DFT results

[ωB97M-V/SMD//B3LYP-D4] OH⁻-mediated Cd–S bond scission in the CdS model cluster Cd(OH)(H2O)2-SH in water, hydrolytic pathway, 1 M etchant, 3 added explicit waters (remark: this method missed its lab check; the metal has fewer neighbors than in many solids, so may react far more easily than its film; the metal may hold too few waters; ωB97M-V's barriers on metals are below measured ones): ΔG‡ at 25 °C (maximum rise in G from the reactants or any prior minimum) = 60.8 kJ/mol, per-bond log10 TST rate (rate in s⁻¹) for 1 M etchant at T = 25 °C = 2.1
[r²SCAN] amorphous In-Ga-Zn oxide (In:Ga:Zn = 3:1:1), O atom (bonded to 3 Ga; 3.00 Å from the defect) at interstitial H (charge -1; as H on metal; nearest metals In at 1.8 Å, In at 2.3 Å, In at 2.7 Å, In at 3.0 Å and Ga at 3.2 Å) (remark: not checked against measurements; a learned potential made the glass; usually not the lowest form at this charge; without the cell's charged background, about 0.2 eV higher per unit of positive charge; with the core hole its sign may differ): initial-state O 1s core-level binding energy shift relative to the O average in the defect-free film = 0.07 eV, defect-induced initial-state shift in the O 1s binding energy of the same atom = 0.04 eV